First-principles data

1. tetragonal sodium thioantimonate(0 0 1), film thickness 10.8 Å: LDA (remark: doubtful: it includes the strain energy of another functional's geometry) surface energy 0.42 J m⁻²
2. Mo1 Nb11 (C2/m), neutral niobium-site vacancy (site 4 of 5), supercell of 36 atoms, under molybdenum-rich conditions: HSE06 (remark: doubtful: it includes the strain energy of another functional's geometry) defect formation enthalpy ΔHf 3.38 eV
3. Hf1 Pt2 Se3 Te3 (Cm): rVV10 (remark: doubtful: it relaxed to a cell whose proportions differ from the given one's by over 8%) density of states within about 0.4 eV of the Fermi energy 0.325 states/eV per atom
4. Pt3Pd3GeSi2 (P3), neutral O interstitial, 27-atom cell: LDA density of states within about 0.4 eV of the Fermi energy 0.305 states/eV per atom
5. zinc diarsenide(0 0 1) (P2_1/c), film thickness 11.7 Å: PET-MAD-S 1.6+D3(BJ) (machine-learned potential) surface energy 0.81 J m⁻²
6. LiScF4 (I41/a), (001) surface, 5.0 Å film: r²SCAN+rVV10 surface energy 0.62 J m⁻²
7. Hf1 N2 O1 Zr1(1 0 0) (I4mm), film thickness 6.0 Å: PBEsol electron affinity 2.36 eV
8. Ge2 Mn6 P1 (P-62m): r²SCAN+rVV10 net magnetization 1.98 μB/atom